Simulation summary

According to r2SCAN on HSE06 geometries, an yttrium-for-hafnium substitution next to a zirconium-for-hafnium substitution in ferroelectric orthorhombic HfO2 (charge +1, spin 1, about C1 symmetry, nucleus: O with 2 Hf at 2.02 to 2.12 Å and 1 Y at 2.42 Å, 2.34 Å from the atom with the most spin) (remark: the electron may be partly the host's own) has an eQV_zz/h at the ¹⁷O nucleus of -5.72 MHz and a ∫(ρ↑ − ρ↓) dV over the atom's Voronoi cell of 0.366 electrons.
According to DFT (r2SCAN), a Ga atom (bonded to 5 O; 3.99 Å from the defect) at an O vacancy with one H 2.3 Å away (charge -1; as H on metal; the missing O was bonded to 2 In and 1 Ga; the metals nearest to the vacant site are Ga at 1.4 Å, In at 1.8 Å, In at 2.2 Å, Ga at 3.3 Å and Zn at 3.5 Å) in InGaZnO4 quenched into the amorphous state at 3 K ps⁻¹ (remark: such values missed their lab check; a learned potential made the glass; metals trap two of the electrons, and in HSE06 such forms are almost never as stable as charge +1) has a gallium-71 quadrupolar coupling C_Q of -10.6 MHz and an EFG asymmetry parameter η of 0.32.
At the RPBE//rev-vdW-DF2 level, HfH(cyclo[CCHCHCHCH])Cp(NH) adsorbed on Hf/N-terminated HfN(100) (remark: the same calculation in rev-vdW-DF2 missed its lab check) shows an E_f (vs. Hf(s), CH4(g), NH3(g), H2(g)) of 9.22 eV.
At the RPBE//rev-vdW-DF2 level, BH3(ads) → BH2(ads) + H(ads) on acetylacetonate-covered Ir(111) (3.1 ligands/nm²) (1.61 nm² cell, acac: acetylacetonate) (remark: an adsorbed state may be short-lived; the layer has a lower arrangement that the search missed; the search may have missed a lower arrangement of the layer; no saddle was found on the path; further bonds break past the saddle; the top lies below the separated reactants or products) shows a top of the proposed energy profile, referenced to the adsorbed reactant of 0.16 eV.
At the DFT (r2SCAN) level, antipolar orthorhombic (Pbca) HfO2 with Sc on 6.25% of the cation sites and compensating vacancies on 1.56% of the O sites (clamped to the polar phase's (111) plane at -2% biaxial strain, in its own lowest orientation, one quasi-random Hf30Sc2O63 cell) (remark: not checked against measurements) shows a shortest cell edge in the pseudocubic setting of 4.978 Å, an intermediate edge length of the pseudocubic cell of 5.038 Å and a longest cell edge in the pseudocubic setting of 5.196 Å.
At the DFT (r2SCAN) level, an arsenic-for-aluminum substitution in wurtzite AlN (net spin 1 μB at charge -3 and 0 μB at charge -4) (remark: one charge is never the lowest (negative U); an unsure charge correction; one charge would lose its carrier to a band; such values missed their lab check) shows a reorganisation energy λ for q = -3, starting at the q = -4 equilibrium geometry of 0.80 eV, a S (q = -3, from the q = -4 geometry) of 16, an accepting-mode phonon energy ħΩ for charge state -3, along the -3/-4 configuration coordinate of 43 meV, a reorganisation energy λ for q = -4, starting at the q = -3 equilibrium geometry of 0.90 eV, a S (q = -4, from the q = -3 geometry) of 17 and an accepting-mode phonon energy ħΩ for charge state -4, along the -3/-4 configuration coordinate of 45 meV.
According to rev-vdW-DF2, TaI5/Al-terminated Al3Ta(110) with an H precoverage of 17.2 nm⁻² (1.4 nm² cell) (remark: the surface itself rearranges; it may split as it lands; the search may have missed a lower arrangement of the layer; may include a further rebuilding of the surface) has a net Bader charge of the adsorbate of -0.35 e, a ΔWF on adsorption of 0.24 eV and a highest harmonic vibrational frequency of the adsorbate of 198 cm-1.
According to DFT (r2SCAN), the recoil ejection of MoF from the surface of monolayer of MoS2 with S replaced by F at 2.9 per nm² (kick along the outward normal to the group MoF as a whole with ligands that it shared with its neighbours, which has 5 Mo-S and 1 F-Mo bonds to the surface and whose Mo lies 1.53 Å below the highest atom, 1.40 nm² cell at 0 K) has a mean Mo-S bond length between it and the substrate before the kick of 2.41 Å, an initial length of the F–Mo bond to the surface of 2.08 Å, a d(Mo-F) within the group, prior to the kick of 2.17 Å, a group Bader charge q_Bader before recoil of 0.53 e, a pre-recoil Bader charge QB of the Mo that receives the kick of 1.19 e and an average Bader charge on the bonded Mo neighbours prior to recoil of 1.33 e.
At the hybrid DFT (HSE06) level, a gold-for-silicon substitution in zincblende SiC (3C polytype, charge +1, spin 1, about C1 symmetry, nucleus: C with 3 Si at 1.86 to 1.87 Å and 1 Au at 2.12 Å, with the most spin) (remark: the ground state is unsure) shows a ¹³C hyperfine A-tensor eigenvalue closest to zero of -0.17 MHz, an A(¹³C) principal value (second largest in magnitude) of 4.02 MHz, a ¹³C hyperfine principal value Azz (largest in magnitude) of 54.2 MHz and a core-polarization contribution to the ¹³C isotropic hyperfine coupling constant of -22.1 MHz.
According to r2SCAN on HSE06 geometries, an yttrium-for-aluminum substitution next to a zirconium-for-aluminum substitution in alpha-Al2O3 (R-3c, No. 167) (charge -1, spin 1, about C1 symmetry, nucleus: Al with 6 O at 1.73 to 2.05 Å, 3.64 Å from the atom with the most spin) (remark: the isotropic part lacks core polarization) has an a_iso(²⁷Al) of 10.4 MHz and a ²⁷Al anisotropic hyperfine constant b (A∥ = a + 2b) of 0.70 MHz.
At the RPBE level, Zr replacing Al at the (101)[010] STGB in θ-CuAl2 (one solute atom per 0.92 nm²) (remark: not checked against measurements; a lower structure of the clean boundary exists) shows a solute segregation energy to the energetically preferred site from a substitutional site in bulk CuAl2 (negative if bound) of -0.19 eV.
According to DFT (r2SCAN), substitutional bismuth on an tantalum site in a-Cu50Ta50 (mean over sites) (remark: this method missed its lab check; a learned potential made the glass; some hops end in hardly any well; only 2 sites gave a value; sites were chosen for an easy hop of the host's atom) has a relative activation energy for vacancy hopping vs Ta (barrier difference less binding) of -0.85 eV.